At the r2SCAN with a full core hole level, an O atom (of a hydroxyl; neighbours Ga at 1.81 Å (which has 4 O), Zn at 1.96 Å (4 O); H at 1.034 Å; 1.03 Å from the defect) at interstitial H (charge +1; as a hydroxyl; nearest metals Ga at 2.2 Å, Zn at 2.3 Å, Zn at 2.4 Å, In at 3.1 Å and Ga at 3.1 Å) in low-density a-InGaZnO4 model with ρ = 4.75 g·cm⁻³ (broadening of 1 eV, energy axis shifted so the ZnO peak matches experiment) (remark: not checked against measurements; a learned potential made the glass; includes a lasting rearrangement of the glass) shows an O K-edge XANES peak height (absolute cross section, peak 1 of 3) of 0.98 Mb, an O K-edge XANES peak height (absolute cross section, 2nd of 3 peaks) of 1.01 Mb and a σ_peak (O K-edge XAS, peak 3 of 3) of 1.13 Mb.